DFT results

[GGA-PBEsol] ZnRh2La2, (001) film, roughly 12 angstroms thick, using the ordered phase's crystallographic axes, outermost rhodium atoms replaced by copper: density of states within about 0.2 eV of the Fermi level = 0.754 states/eV per atom
[TASK] NiHoGe2 [Cmcm, no. 63]: density of states within about 0.2 eV of the Fermi level = 1.002 states/eV per atom, spin polarisation near the Fermi level = -68.48 %, largest spin moment on one atom = 3.581 μB
[GGA-PBEsol] Au4Nb(10-11) surface [R-3m, no. 166], d_slab = 10.0 Å: density of states within about 0.2 eV of the Fermi level = 0.413 states/eV per atom
[HSE12s] La4Mg3Ge(1 1 0) surface [P4/mmm, no. 123], d_slab = 11.1 Å: density of states within about 0.2 eV of the Fermi level = 0.711 states/eV per atom
[GGA-PBEsol] In2Mg2Sr2Ba(11-20) surface [R-3m, no. 166], d_slab = 5.2 Å: density of states within about 0.2 eV of the Fermi level = 0.967 states/eV per atom
[r²SCAN] Co3PdSiGe3 [Cm, no. 8]: density of states within about 0.2 eV of the Fermi level = 0.531 states/eV per atom
[mTASK] PtTa2(1 0 1) surface [I4/mcm, no. 140], d_slab = 12.0 Å: density of states within about 0.2 eV of the Fermi level = 0.779 states/eV per atom
[rVV10] CuHf3(1 1 0) surface [P4/mmm, no. 123], d_slab = 6.6 Å: density of states within about 0.2 eV of the Fermi level = 1.493 states/eV per atom
[MVS] CrCuBaAs2(1 0 0) surface [I-4m2, no. 119], d_slab = 6.1 Å: density of states within about 0.2 eV of the Fermi level = 0.317 states/eV per atom, largest spin moment on one atom = 3.508 μB
[r²SCAN] Ni3Sc2Si(10-10) surface [P6_3/mmc, no. 194], d_slab = 8.6 Å: density of states within about 0.2 eV of the Fermi level = 0.743 states/eV per atom
[GGA-PBEsol] AlB2-type GdB2: density of states within about 0.2 eV of the Fermi level = 0.494 states/eV per atom, mean Fermi velocity = 4.658 10⁵ m/s, spin polarisation near the Fermi level = -26.08 %, largest spin moment on one atom = 7.015 μB
[r²SCAN] InAuCa(1 0 0) surface [Pnma, no. 62], d_slab = 10.9 Å: density of states within about 0.2 eV of the Fermi level = 0.498 states/eV per atom
[LDA] BaHfAs2 [R-3m]: density of states within about 0.2 eV of the Fermi level = 0.187 states/eV per atom, mean Fermi velocity = 5.650 10⁵ m/s
[HSE] Al3RuNb2(10-10) surface [P6_3/mmc, no. 194], d_slab = 8.9 Å: density of states within about 0.2 eV of the Fermi level = 0.461 states/eV per atom
[r²SCAN] BiCoLa3(1 0 0) surface [I4/mcm, no. 140], d_slab = 7.4 Å (remark: doubtful): density of states within about 0.2 eV of the Fermi level = 0.605 states/eV per atom
[GGA-PBEsol] Ag2AuSiSe4(1 0 0) surface [I-42m, no. 121], d_slab = 5.8 Å: density of states within about 0.2 eV of the Fermi level = 0.776 states/eV per atom
[r²SCAN] IrVNbTi, (110) film, roughly 13 angstroms thick: density of states within about 0.2 eV of the Fermi level = 0.803 states/eV per atom
[HSEsol] InMg2SrGe(1 0 0) surface [I4mm, no. 107], d_slab = 6.8 Å: density of states within about 0.2 eV of the Fermi level = 0.353 states/eV per atom
[HISS] MgRh5Zn4 [P4/mmm]: density of states within about 0.2 eV of the Fermi level = 0.327 states/eV per atom
[r2SCAN+SOC] TaSn2 [I4/mcm], (101) surface, 4.3 Å film (remark: doubtful: the cells may differ in a second way, such as a distortion that only some of them made, so their differences needn't come from the stated change): density of states within about 0.2 eV of the Fermi level = 0.698 states/eV per atom
[r²SCAN] CoLaC2(0 1 0) surface [Amm2, no. 38], d_slab = 11.3 Å: density of states within about 0.2 eV of the Fermi level = 0.269 states/eV per atom
[GGA-PBEsol] MAX-phase GaMo2C: density of states within about 0.2 eV of the Fermi level = 0.558 states/eV per atom
[HSE] PdSbF6(0 0 1) surface [Fm-3m, no. 225], d_slab = 12.5 Å (remark: doubtful: the cells may be in different spin or electronic states, so their differences needn't come from the stated change): density of states within about 0.2 eV of the Fermi level = 0.365 states/eV per atom
[vdW-DF3-opt1] PtMg2Sr(11-20) surface [R3m, no. 160], d_slab = 6.9 Å: density of states within about 0.2 eV of the Fermi level = 0.512 states/eV per atom
[GGA-PBEsol] W2IrRh, (110) film, about 8 Å thick, with Ni for the outermost Rh: density of states within about 0.2 eV of the Fermi level = 0.831 states/eV per atom
[HSE] NiTiSb [F-43m, no. 216]: density of states within about 0.2 eV of the Fermi level = 0.606 states/eV per atom, mean Fermi velocity = 4.310 10⁵ m/s
[r2SCAN+D3(BJ)] Mg2ZrTi [P4mm]: density of states within about 0.2 eV of the Fermi level = 0.570 states/eV per atom, mean Fermi velocity = 3.487 10⁵ m/s
[HSEsol] Pt2ScY(1 1 0) surface [Fm-3m, no. 225], d_slab = 7.1 Å: density of states within about 0.2 eV of the Fermi level = 0.546 states/eV per atom
[HSE] Sc3MnC3 [Cmcm], (001) surface, 4.7 Å film: density of states within about 0.2 eV of the Fermi level = 0.551 states/eV per atom
[r2SCAN+rVV10] Ag2Al [P4/nmm], (101) surface, 11.1 Å film: density of states within about 0.2 eV of the Fermi level = 0.345 states/eV per atom
[r2SCAN+rVV10] ZnCo3(11-20) surface [P-6m2, no. 187], d_slab = 7.5 Å: density of states within about 0.2 eV of the Fermi level = 0.687 states/eV per atom, largest spin moment on one atom = 2.096 μB
[MS-B86bl] AlTaSi [P3_212, no. 153]: density of states within about 0.2 eV of the Fermi level = 0.424 states/eV per atom